According to DFT-r2SCAN, Pb substituting for Si (4-fold site) in La2Cu4ZnSi3 (space group C222) (1 in 9) has a lattice parameter along the a axis of 5.934 angstrom, a length of lattice vector b of 5.940 angstrom, a lattice constant c of 10.04 angstrom, an average bond length at the dopant site (4 nearest neighbors) of 2.670 angstrom and a change in cell volume per atom of 2.645 %. At the DFT-r2SCAN level, the Al_Ni defect in NiTi4C2 (space group Cmcm, No. 63) (1 in every 6 substituted) shows a lattice parameter along the a axis of 3.093 angstrom, a length of lattice vector b of 10.31 angstrom, a lattice constant c of 10.98 angstrom, an average bond length at the dopant site (6 nearest neighbors) of 2.593 angstrom and a change in cell volume per atom of 1.167 %. According to DFT-r2SCAN, CrMoNb2N4 (space group C2/m, No. 12) has a lattice parameter along the a axis of 5.026 angstrom, a length of lattice vector b of 2.927 angstrom and a lattice constant c of 11.07 angstrom. According to DFT-PBEsol, AlNiAg2Te4 (space group C2, No. 5) (remark: doubtful: the differences between the cells may be largely numerical noise or rounding) has a lattice parameter along the a axis of 8.604 angstrom, a length of lattice vector b of 12.04 angstrom and a lattice constant c of 6.075 angstrom. According to DFT-r2SCAN, the Pb_In defect in In2Sc6O (space group Fm-3m, No. 225) (1 in every 8 substituted) has a lattice parameter along the a axis of 8.981 angstrom, an average bond length at the dopant site (12 nearest neighbors) of 3.193 angstrom and a change in cell volume per atom of 0.198 %. According to DFT-HSE06, the Zn_Al defect in AlLiO2 (space group I41/amd, No. 141) (1 in every 10 substituted) has a lattice parameter along the a axis of 3.895 angstrom, a lattice constant c of 8.318 angstrom, an average bond length at the dopant site (6 nearest neighbors) of 2.019 angstrom and a change in cell volume per atom of 1.754 %. At the DFT-r2SCAN level, Ca8Sb5Te (space group I-4, No. 82) shows a lattice parameter along the a axis of 9.471 angstrom and a lattice constant c of 9.488 angstrom. According to DFT-r2SCAN, the Ag_Ge defect in ZnGeO3 (space group Pnma, No. 62) (1 in every 8 substituted) has a lattice parameter along the a axis of 5.090 angstrom, a length of lattice vector b of 7.430 angstrom, a lattice constant c of 5.016 angstrom, an average bond length at the dopant site (6 nearest neighbors) of 2.067 angstrom and a change in cell volume per atom of 2.396 %. According to DFT-HSE06, the Sn_Pb defect in galena (PbS) (space group Fm-3m, No. 225) (x_Sn = 12.5%) has a lattice parameter along the a axis of 5.950 angstrom and an average bond length at the dopant site (6 nearest neighbors) of 2.945 angstrom. At the DFT-r2SCAN level, tetragonal perovskite RuSrO3 (space group I4/mcm, No. 140) shows a lattice parameter along the a axis of 5.514 angstrom and a lattice constant c of 7.978 angstrom. According to DFT-r2SCAN, the Sb_Pb defect in PbAuNaSe2 (space group P-1, No. 2) (1 in every 6 substituted) has a lattice parameter along the a axis of 4.889 angstrom, a length of lattice vector b of 7.242 angstrom, a lattice constant c of 7.904 angstrom, an average bond length at the dopant site (6 nearest neighbors) of 3.061 angstrom and a change in cell volume per atom of -0.821 %. At the DFT-r2SCAN level, the Hg_Ag defect in AgScSe2 (space group P-3m1, No. 164) (1 in every 9 substituted) shows a lattice parameter along the a axis of 3.911 angstrom, a lattice constant c of 6.660 angstrom, an average bond length at the dopant site (6 nearest neighbors) of 2.944 angstrom and a change in cell volume per atom of 1.130 %.